Calculated properties

| Compound | System | Functional | Remark | Result |
|---|---|---|---|---|
| (0001) face of β-Si3N4 carrying 6.0 NH2 and 6.0 NH groups per nm², with 2.7 HCl per nm² added | one impact of a neutral 25 eV Ar atom, normal incidence, aimed 0.1 Å from the highest Si atom, on a line passing 1.66 Å from H 4.3 Å above the top and 1.73 Å from N 3.3 Å above the top, slab at 0 K | r2SCAN molecular dynamics | the total energy wasn't well conserved; one trajectory, not a mean | end-of-run kinetic energy of the non-escaping atoms at t = 377 fs 6.46 eV; potential energy change at the end of the simulation (377 fs) 5.43 eV; accumulated damping loss E_damp to the surrounding solid at the last time step (t = 377 fs) 12.08 eV |
| chlorinated monoclinic HfO2(-111) with 2.3 terminal and 6.9 bridging Cl per nm² | one impact of a neutral 50 eV Ar atom, 0° incidence, line of flight 0.48 Å from Cl located 1.1 Å above the top and 1.72 Å from Hf located 0.6 Å under the top, surface temperature 0 K | r2SCAN molecular dynamics | one trajectory, not a mean | end-of-run kinetic energy of the non-escaping atoms at t = 385 fs 13.55 eV; potential energy change at the end of the simulation (385 fs) 17.79 eV; accumulated damping loss E_damp to the surrounding solid at the last time step (t = 385 fs) 16.08 eV |
| (100) face of TiN with no adsorbed species | one impact of a neutral 25 eV Ar atom, incident along the normal, aimed at a point 0.1 Å from the highest Ti atom, on a line that passes 0.10 Å from Ti 0.2 Å below the top and 0.10 Å from N 2.2 Å below the top, slab at 0 K | r2SCAN molecular dynamics | one trajectory, not a mean | end-of-run kinetic energy of the non-escaping atoms at t = 239 fs 7.54 eV; potential energy change at the end of the simulation (239 fs) 7.88 eV; accumulated damping loss E_damp to the surrounding solid at the last time step (t = 239 fs) 6.43 eV |
| (100) face of MgO with no adsorbed species | one impact of a neutral 15 eV Ar atom, incident along the normal, aimed at a point 0.1 Å from the highest Mg atom, on a line that passes 0.10 Å from Mg at the top and 0.09 Å from O 2.1 Å below the top, slab at 0 K | r2SCAN molecular dynamics | the total energy wasn't well conserved; one trajectory, not a mean | end-of-run kinetic energy of the non-escaping atoms at t = 217 fs 4.44 eV; potential energy change at the end of the simulation (217 fs) 4.82 eV; accumulated damping loss E_damp to the surrounding solid at the last time step (t = 217 fs) 3.13 eV |